Simulation summary

Calculations on layered hexagonal Al0.67Sc0.33N alloyed with Ga (8.33% of the cation sublattice), flat layers imposed (in-plane cell vectors of the wurtzite phase's (0001) plane scaled by +1% biaxial strain, one special quasi-random Al28Sc16Ga4N48 cell) with r2SCAN+rVV10 (remark: not checked against measurements) yield an a-axis lattice parameter of 3.299 Å and a c-axis lattice constant of 4.476 Å.
Calculations on a (101) superlattice of rutile TiO2 and ZrO2 (1 and 1 cation planes in turn, stress-free, space group Pc, the ideal rutile cell's axes) with DFT-LDA (remark: not checked against measurements) yield a cell length a of 4.658 Å, a unit-cell dimension b of 4.711 Å, a c lattice parameter of 3.084 Å, a cell volume per formula unit of 33.83 Å³ and a maximum lattice angle deviation from 90° of 0.3 degrees.